1. ScPtGa (space group Pnma): PBEsol (remark: not checked against measurements) total Fermi surface area, summed over both spins 23.1 Å⁻², ⟨vF⟩ 5.72 ×10⁵ m/s, N(EF) 0.456 states/(eV atom)
2. orthorhombic YCoSi2 (space group Cmcm): RPBE (remark: not checked against measurements) total Fermi surface area, summed over both spins 23.9 Å⁻², ⟨vF⟩ 5.29 ×10⁵ m/s, N(EF) 0.490 states/(eV atom)